Formula  Symmetry  Theory  Mean interatomic distance between copper and its 11 nearest neighbouring atoms [Å]  Mean interatomic distance between palladium and its 11 nearest neighbouring atoms [Å]
monoclinic Cu1 In2 Pd5 Sb1 Sn1  Pm  r2SCAN meta-GGA  2.897  2.843